bare monoclinic HfO2(-111), C atom (bonded to 3 H and N; C-N 1.43 Å) of intact adsorbed Ta(NMe2)5, coverage 0.76 per nm²
functional: PBEsol ΔSCF on r2SCAN+rVV10 geometries
remark: not checked against measurements; partly dissociated, with a bond stretched by over 18%
ΔE_B(C 1s) relative to C bonded to 3 H and N in the free Ta(NMe2)5 molecule: 0.15 eV

aqueous conversion of [Ge(C2H4O2)(OH)4]²⁻ (octahedral, singlet, ligand bound by 2 alcohol O) to [Ge(C2H5O2)(OH)5]²⁻ (octahedral, singlet, ligand bound by 1 alcohol O, protonated at alcohol O), balanced by liquid water; ligand, in any protonation state: ethylene glycol
functional: PBE0-D3(BJ)/SMD//B3LYP-D4 with no outer waters
remark: not checked against measurements
standard Gibbs energy difference (products − reactants) at 25 °C: 24.0 kJ/mol

the reactant complex of the gas-phase abstraction ScCp2Cl + SiCl3 → ScCp2 + SiCl4, doublet
functional: ωB97X-D3(BJ)
S_rel (298 K, 1 bar, separated reactants as zero): -190.3 J/(mol K)
Sc···Cl separation in the additional bonding contact between the reactants: 2.67 angstrom
order of the additional scandium-chlorine bond between the two reacting species from Mayer analysis: 0.41
net Hirshfeld charge on the first reactant moiety: 0.03 e
integrated spin density on the atoms of reactant 1: 0.20

β-Ga2O3 (C2/m), substitutional iron impurity at the gallium site next to a substitutional lithium impurity at the gallium site, charge -2, spin 5/2, on the Ga site with 6 O at a mean 2.00 Å and the Ga site with 6 O at a mean 2.00 Å, about C1 symmetry, nucleus: O with 3 Ga at 1.85 to 2.11 Å and 1 Fe at 2.08 Å, 2.08 Å from the atom with the most spin
functional: DD-PBE0 on HSE06 geometries
¹⁷O isotropic hyperfine coupling constant: -9.88 MHz
electron–nuclear dipolar coupling constant T for ¹⁷O (A∥ = A_iso + 2T): -2.88 MHz
¹⁷O quadrupolar coupling constant C_Q: -2.99 MHz
Voronoi atomic spin population ρ: 0.078 electrons

SiHN(C(CH3)(NCH3))(CH3)(ads) → Me-amd(ads) + SiH(ads) on NiSi(010) with Ni/Si termination (axes b < a < c), Me-amd: N,N'-dimethylacetamidinate
functional: RPBE//rev-vdW-DF2
remark: not checked against measurements
reaction energy with each species adsorbed separately: -0.96 eV

single W atom adsorbed on Cu(110) at a biaxial strain of −1.5%
functional: transition-state theory on PBEsol with r2SCAN+rVV10's prefactor
remark: not checked against measurements; the adatom is metastable, as it's lower once it enters or rearranges the surface; the adatom is partly embedded, or the surface buckles under it; the prefactor is assumed, and may be tenfold off
surface-diffusion hop rate per path, lowest-barrier direction, 25 °C: 1.2e+09 s⁻¹
surface-diffusion hop rate per path, lowest-barrier direction, 100 °C: 6.7e+09 s⁻¹
surface-diffusion hop rate per path, lowest-barrier direction, 250 °C: 4.7e+10 s⁻¹
surface-diffusion hop rate per path, lowest-barrier direction, 400 °C: 1.4e+11 s⁻¹

β-Si3N4(0001) with a mixed termination of 6.0 NH and 6.0 F per nm², etch step (*N)2SiF2 + CH3F(g) → (*N)SiF3 + *N(CH3) (CH3F breaking the Si-N back bond; once the site has reacted with 1 HF; the site also has a dative bond to *NH2), in-plane cell area of 1.50 nm²
functional: r2SCAN+rVV10
remark: this method missed its lab check on barriers
E_act (adsorbed reactants → TS): 2.34 eV
saddle-point energy relative to the separated-reactant asymptote: 2.04 eV
activation energy of the reverse reaction: 1.89 eV
overall reaction barrier, taken as the greatest climb from any state to one after it: 2.34 eV

α-cristobalite SiO2(101) surface with 4.9 single silanol groups per nm², band of the antisymmetric C-H stretch of CH3 bonded to Ga (4 modes per cell) at the reacting site after the step Hf-O-H* + GaMe3 → Hf-O-GaMe2* + CH4 (earlier: HfCl4 binds at O-H and loses Cl as HCl, then H2O replaces the grafted group's Cl with OH, releasing HCl (three times)), simulation cell of 1.6 nm²
functional: r2SCAN+rVV10
remark: such values missed their lab check in r2SCAN+rVV10; the product may have lower forms
intensity-weighted harmonic frequency ΣI_iω_i/ΣI_i: 3109 cm⁻¹
anharmonic frequency (Morse estimate): 2981 cm⁻¹
harmonic frequency ω of the deuterated analog (D for H): 2300 cm⁻¹

diffusion of the interstitial B along the coincidence interface of tetragonal MoSi2(110) with Ta-terminated WC-type TaN(0001), commensurate 4:9 interface supercell, rotated 0.1°, TaN strained 2.8%/2.5%
functional: RPBE
remark: the same calculation in r2SCAN missed its lab check; an idealized interface
migration barrier along [-111]: 1.72 eV
E_m in the plane, perpendicular to [-111]: 2.20 eV
minimum migration barrier over directions, relative to the bulk value: -0.08 eV
migration barrier in the easiest direction minus the bulk's, plus the segregation energy: -1.85 eV

the reaction HCOOH* → HCOO* + H* on Mo(321) precovered with 1.2 C6H6 per nm², 1.67 nm² cell
functional: r2SCAN+rVV10//rev-vdW-DF2
remark: the same calculation in rev-vdW-DF2 missed its lab check on clean surfaces' barriers; the clean surface's cell may differ in width
ΔE_a,app (covered − clean), with gas-phase reference states: -0.15 eV

interstitial O near the interface of SiO2 on Si(110), 1.7 Å into the Si from interface 1, bonded to 2 Si at charge 0, bonded to 2 Si at charge -2
functional: HISS
remark: one site in one model; a metastable level in HSE06; its rebonding leaves an atom further out short of a bond; its depth differs with its charge; the same calculation in HSE06 missed its lab check
defect level (-1/-2) above E_V of silicon: 1.30 eV

CaAg2 (Imma)
functional: TASK
remark: not checked against measurements
specific Sharvin conductance, (001) plane: 0.476 ×10¹⁵ S/m²
specific Sharvin conductance, (100) plane: 0.540 ×10¹⁵ S/m²
specific Sharvin conductance, (010) plane: 0.413 ×10¹⁵ S/m²
specific Sharvin conductance, (110) plane: 0.535 ×10¹⁵ S/m²
specific Sharvin conductance, (101) plane: 0.535 ×10¹⁵ S/m²
specific Sharvin conductance, (011) plane: 0.440 ×10¹⁵ S/m²

rutile (TiO2), substitutional osmium impurity at the titanium site, charge +1, spin 3/2, about D2h symmetry, nucleus: Os with 6 O at 1.94 to 1.96 Å, part of the defect and with the most spin
functional: HSE06
Voronoi atomic spin population ρ: 2.026 electrons
s-orbital spin population in the atom's PAW sphere: 0.109 electrons
integrated p spin density inside the atomic PAW sphere: 0.016 electrons
integrated d spin density inside the atomic PAW sphere: 2.057 electrons
N_f↑ − N_f↓ in the atom's PAW sphere: -0.021 electrons

freestanding (0001)-oriented film of wurtzite ZnO (P63mc, 7 cation layers thick), 2×2 cell, with 2 × (OH⁻ added on the positive face and H⁺ added on the negative face), doped with 1 Ga for Zn and 1 N for O per 36 Å² cell, dopants in the middle layers
functional: PBEsol on r2SCAN+rVV10 geometries
remark: not checked against measurements
solution energy (taking up β-Ga2O3 and NH3 and giving off wurtzite ZnO and H2O): 1.179 eV per Ga

amorphous In-Zn oxide (In:Zn = 1:2), O atom (bonded to 2 In and 2 Zn; 3.98 Å from the defect) at interstitial H (charge -1; as a hydroxyl; nearest metals Zn at 2.3 Å, Zn at 2.5 Å, In at 2.6 Å, In at 2.6 Å and In at 2.8 Å)
functional: r²SCAN
remark: such values missed their lab check; a learned potential made the glass; it may ionize in a larger cell; metals trap two of the electrons, and in HSE06 such forms are almost never as stable as charge +1; includes a lasting rearrangement of the glass; the sign means little, as η is near 1
¹⁷O quadrupolar coupling constant C_Q: -1.37 MHz
electric field gradient asymmetry parameter: 0.98

gaseous AsOF, name: fluorooxoarsenic
functional: binary-encounter-Bethe (BEB) theory on Hartree-Fock orbitals with an ωB97M-V threshold
remark: this method missed its lab check
σ_max (total electron-impact ionization): 5.28 Å²